Simulation summary

hybrid DFT (HSE06) predicts that Co on La's site in hexagonal La2O3 (space group P-3m1) (charge +1, spin 5/2, about C3v symmetry, nucleus: La with 7 O at 2.34 to 2.82 Å, 5.34 Å from the atom with the most spin) (remark: hardly checked against measurements for such a metal; the isotropic part lacks core polarization) has an isotropic ¹³⁹La hyperfine coupling a of -0.51 MHz and an axial ¹³⁹La hyperfine coupling b (A∥ = a + 2b) of 0.13 MHz.